DFT results

Within RPBE ΔSCF on r2SCAN+rVV10 geometries, an N atom (bonded to 2 C and Ta; one of 2 alike) of intact adsorbed Ta(NMe2)5 on bare W(110) (coverage 0.88 per nm²) (remark: not checked against measurements; partly dissociated, with a bond stretched by over 18%; at best metastable, as a reacted form is lower; the hole is probably overscreened in this small cell; a charge-transfer final state, so the main line may lie higher) is found to have a core-level N 1s binding-energy shift (relative to N bonded to 2 C and Ta in gaseous Ta(NMe2)5, a mean over 5 such atoms, after adding the adsorbate-free surface's work function) of -0.12 eV.